Calculated properties

We ran r2SCAN with a full core hole on an O atom (of a hydroxyl; neighbours In at 2.20 Å (which has 6 O), In at 2.22 Å (6 O); H at 0.974 Å; 0.97 Å from the defect) at interstitial H (charge +1; as a hydroxyl; nearest metals Ga at 2.6 Å, In at 2.7 Å, In at 2.7 Å, Zn at 3.2 Å and Ga at 3.2 Å) in amorphous 2:3:1 indium-gallium-zinc oxide (1 eV broadening, energy scale calibrated to ZnO's measured peak) (remark: such values missed their lab check; a learned potential made the glass; includes a lasting rearrangement of the glass) and found that its onset energy of the oxygen K-edge NEXAFS spectrum at the 0.25 Mb level is 533.26 eV, its O K-edge XAS centroid (528–548 eV) is 538.87 eV, its O K-edge NEXAFS peak position (1st of 2) is 535.5 eV and its position of the 2nd of 2 oxygen K-edge absorption peaks is 538.0 eV.
We ran r²SCAN on an O atom (bonded to 4 Zn; 2.93 Å from the defect) at an O vacancy holding one H (charge +1; as H on metal; the missing O was bonded to 4 Zn; nearest metals Zn at 1.6 Å, Zn at 2.0 Å, Zn at 2.1 Å, Zn at 2.9 Å and Zn at 3.5 Å) in amorphous gallium-zinc oxide (1:5 Ga:Zn) (remark: not checked against measurements; a learned potential made the glass; without the cell's charged background, about 0.2 eV higher per unit of positive charge; with the core hole its sign may differ) and found that its O 1s BE shift (initial state only) vs. mean O BE of the defect-free film is -0.02 eV and its initial-state O 1s core-level binding energy shift relative to the same atom in the defect-free structure is 0.15 eV.
When Mg incorporated on the Al sublattice paired with S incorporated on the N sublattice (Mg<sub>Al</sub>–S<sub>N</sub>) in 2H-AlN (charge +1, spin 1/2, about Cs symmetry, nucleus: N with 4 Al at 1.86 to 1.90 Å, 2.96 Å from the atom with the most spin, mean of 2 alike) is calculated with PBEsol on HSE06 geometries, the ¹⁴N Fermi contact hyperfine constant is 0.49 MHz, the ¹⁴N anisotropic hyperfine constant b (A∥ = a + 2b) is 1.92 MHz, the ¹⁴N nuclear quadrupole coupling constant is -0.09 MHz and the site spin magnetisation (Voronoi-cell integration) is 0.035 electrons.
We ran PBEsol on rescaled r2SCAN geometries on cleavage fracture on a (001) plane decorated with Al_Si substitutional defects in tetragonal MoSi<sub>2</sub> [I4/mmm, no. 139] (C11b structure, 2.44 Al per nm² or 1 per 4 primitive cells of the plane, neutral cell, cut between atomic planes 1.33 Å apart, with Si outermost on both sides) (remark: not checked against measurements) and found that its change in relaxed work of separation per Al atom (bulk-to-surface segregation energy, negative if embrittling) is -0.28 eV, its relative change in relaxed W<sub>sep</sub> vs. the pure crystal is -2.1 % and its relaxed W<sub>sep</sub> (total for the two surfaces) is 5.17 J/m^2.